Calculated properties

When SiO2 (space group P3121) is calculated with r2SCAN, the energy below which phonons contribute 90% of the ionic screening is 157 meV.